At the DFT (r2SCAN) level, trigonal Hf9Si8N16 (space group P31m, No. 157) shows an energy of formation of -1.40 eV/atom.
According to hybrid DFT (HSE06), chalcopyrite ZnSnAs2 (space group I-42d) has an energy of formation of -0.25 eV/atom. Measurements on it find a formation enthalpy of -58.6 kJ/mol.
At the r2SCAN+U+rVV10 level, Ni3(Se2O7)(SeO4)2 (space group Cmcm) shows an energy of formation of -0.87 eV/atom.
At the r2SCAN+rVV10 level, rhombohedral InNaTe2 (space group R-3m, No. 166) shows an energy of formation of -0.70 eV/atom.
According to DFT (r2SCAN), Rb2CaCdF6 (space group Pmc21) has an energy of formation of -3.22 eV/atom.
At the DFT (r2SCAN) level, tetragonal HgTa2Hf (space group P4/nmm, No. 129) shows an energy of formation of -0.01 eV/atom.
At the DFT-PBEsol level, monoclinic Mo4W5Ta3 (space group C2/m, No. 12) shows an energy of formation of -0.12 eV/atom.
At the r2SCAN+U level, LuBi3O6 (space group Cm) (no spin) shows an energy of formation of -1.97 eV/atom.
At the DFT (r2SCAN) level, rhombohedral Cu3Co4Hf4Mg3Sb7 (space group R3, No. 146) shows an energy of formation of -0.45 eV/atom.
According to DFT (r2SCAN), cubic ZrSc7As8 (space group Fm-3m, No. 225) has an energy of formation of -1.57 eV/atom.
At the r2SCAN+D4 level, SbAs7S6 (space group Pm) shows an energy of formation of -0.13 eV/atom.
At the r2SCAN+D4 level, trigonal MoTeSe (space group P-3m1, No. 164) shows an energy of formation of -0.51 eV/atom.
At the r2SCAN+rVV10 level, orthorhombic SnGeF4 (space group Aem2, No. 39) shows an energy of formation of -2.34 eV/atom.
At the HSE06+D3 level, rhombohedral N2H8CdW6S14Cl12 (space group R-3, No. 148) shows an energy of formation of -0.70 eV/atom.
According to hybrid DFT (HSE06), monoclinic SnSi2O5 (space group P21/c, No. 14) has an energy of formation of -2.48 eV/atom.
According to r2SCAN+rVV10, K3SrTeBr3 (space group P4/mmm) has an energy of formation of -1.97 eV/atom.
At the r2SCAN+rVV10 level, trigonal ThLi2I6 (space group P321, No. 150) shows an energy of formation of -1.37 eV/atom.
At the DFT (r2SCAN) level, tetragonal TlHfO5As (space group P41, No. 76) shows an energy of formation of -2.23 eV/atom.
According to DFT-PBEsol, CeB4 (space group P4/mbm) has an energy of formation of -0.63 eV/atom.
At the DFT (r2SCAN) level, orthorhombic Ta2LaNaO7 (space group Cmc21, No. 36) shows an energy of formation of -3.23 eV/atom.
According to DFT (r2SCAN), monoclinic In2Cu2Tl3LiNa2S10 (space group C2, No. 5) has an energy of formation of -0.69 eV/atom.
At the r2SCAN+rVV10 level, monoclinic SnTiYKO6 (space group P21/c, No. 14) shows an energy of formation of -2.93 eV/atom.
According to r2SCAN+rVV10, tetragonal ScPd2LiTe2 (space group I-42d, No. 122) has an energy of formation of -0.99 eV/atom.
At the r2SCANh level, triclinic ReW7CuSr23O48 (space group P-1, No. 2) shows an energy of formation of -2.87 eV/atom.